First-principles data

Compound & Symmetry & Case & Functional & Result \\
\hline
Ba2SnTe3 & P-1 & P substituting for Te (5-fold site), 1 in 18 & HSE06 & calculated widest gap near the Fermi level 1.299 eV; calculated gap between filled and empty levels 0.762 eV; net spin moment of the cell 1 μB; largest spin moment on one atom 0.158 μB \\
Ta$_6$Zn$_7$(10$\bar{1}$1) slab & R$\bar{3}$m, rhombohedral & 8.5 Å film & r2SCAN & work function 4.1 eV \\